First-principles data

InGaZnO4 in the amorphous state, In atom (neighbours O at 2.10, 2.16, 2.21 and 2.24 Å; H at 2.16 Å; nearest metal Zn at 2.79 Å; 1.94 Å from the defect) with the most spin in its sphere at an O vacancy holding one H (charge 0; as H on metal; the missing O was bonded to 3 In and 1 Zn; nearest metals Zn at 1.8 Å, In at 1.9 Å, In at 2.3 Å, In at 2.3 Å and Ga at 3.5 Å); DFT-r2SCAN (remark: not checked against measurements; a learned potential made the glass; it may ionize in a larger cell; this method's Ga and In couplings were 30 to 70% too small in two measured radicals; the isotropic part lacks core polarization; this form is never the stable one in HSE06); Fermi contact term for ¹¹⁵In: 4009 MHz; ¹¹⁵In hyperfine coupling tensor principal component (smallest in magnitude): 3939 MHz; principal value of A(¹¹⁵In) with the second-largest magnitude: 3942 MHz; ¹¹⁵In HFCC (largest-magnitude principal component): 4145 MHz